First-principles data

We ran HSE on BaCoSe2O8 (space group C2/m) and found that its calculated band gap is 4.04 eV.
When a (11-20)-oriented surface of IrB (iridium monoboride) (space group P-6m2) (4.5 Å slab) is calculated with HSE, the density of states within about 0.2 eV of the Fermi level is 0.381 states/eV per atom.